First-principles data

- FeCoIn in I4mm: DFT-LDA (remark: without LO-TO splitting) top zone-centre optical mode 262 cm^-1
- Ba2Al2O5 in P4/mmm: SevenNet-0 (machine-learned potential) (remark: without LO-TO splitting) top zone-centre optical mode 767 cm^-1
- La4Ge2SSe in Cmmm: HSE06 hybrid DFT (remark: without LO-TO splitting) top zone-centre optical mode 215 cm^-1
- trigonal CdHg7S6Se2 in P3m1: Stillinger-Weber (force field) (remark: without LO-TO splitting) top zone-centre optical mode 363 cm^-1
- cubic Zr6SnPb in Pm-3: MACE-MPA-0 (machine-learned potential) (remark: without LO-TO splitting) top zone-centre optical mode 209 cm^-1
- tetragonal Co2CuAl4 in I4/mmm: DFT (PBEsol) (remark: without LO-TO splitting) top zone-centre optical mode 318 cm^-1
- orthorhombic NbRuO4 in Cmmm: PET-OMat-S (machine-learned potential) (remark: without LO-TO splitting) top zone-centre optical mode 645 cm^-1
- InTe, sheet, on the lattice of InSe: SevenNet-l3i5 (machine-learned potential) (remark: without LO-TO splitting) top zone-centre optical mode 198 cm^-1